According to r2SCAN, alpha-AlPO4 (at 600 K) has a percentage contribution of four-phonon processes to the scattering of heat-carrying phonons of 9 and a tunnelling contribution as a percentage of thermal conductivity of 25. According to r2SCAN, Cu2SO4 (space group #15) (at 300 K) has a percentage contribution of four-phonon processes to the scattering of heat-carrying phonons of 19 and a tunnelling contribution as a percentage of thermal conductivity of 21. According to r2SCAN+rVV10, Ce3Au3Bi4 (space group I-43d) (at 300 K) has a percentage contribution of four-phonon processes to the scattering of heat-carrying phonons of 5 and a tunnelling contribution as a percentage of thermal conductivity of 9. At the r2SCAN level, anti-bixbyite Mg3P2 (at 300 K) shows a percentage contribution of four-phonon processes to the scattering of heat-carrying phonons of 3 and a tunnelling contribution as a percentage of thermal conductivity of 8. At the r2SCAN level, SrGaGeH (space group P3m1) (at 600 K) shows a percentage contribution of four-phonon processes to the scattering of heat-carrying phonons of 19. At the r2SCAN level, Gd3Sc5O12 (space group Ia-3d) (at 300 K) shows a percentage contribution of four-phonon processes to the scattering of heat-carrying phonons of 7 and a tunnelling contribution as a percentage of thermal conductivity of 36. According to r2SCAN, BiTa7O19 (space group #188) (at 300 K) has a percentage contribution of four-phonon processes to the scattering of heat-carrying phonons of 19 and a tunnelling contribution as a percentage of thermal conductivity of 46. At the r2SCAN level, Ag6CrSiO8 (space group #141) (at 300 K) shows a percentage contribution of four-phonon processes to the scattering of heat-carrying phonons of 16. According to r2SCAN+rVV10, CaSn5Te6 (space group #12) (at 300 K) has a percentage contribution of four-phonon processes to the scattering of heat-carrying phonons of 26. At the r2SCAN level, alpha-CdSO4 (space group #31) (at 300 K) shows a percentage contribution of four-phonon processes to the scattering of heat-carrying phonons of 18 and a tunnelling contribution as a percentage of thermal conductivity of 17. At the r2SCAN level, CuInO(PO4) (space group #62) (at 600 K) shows a percentage contribution of four-phonon processes to the scattering of heat-carrying phonons of 19 and a tunnelling contribution as a percentage of thermal conductivity of 23. At the r2SCAN+rVV10 level, C16H6O10Ti2 (space group #98) (at 300 K) shows a percentage contribution of four-phonon processes to the scattering of heat-carrying phonons of 10 and a tunnelling contribution as a percentage of thermal conductivity of 32.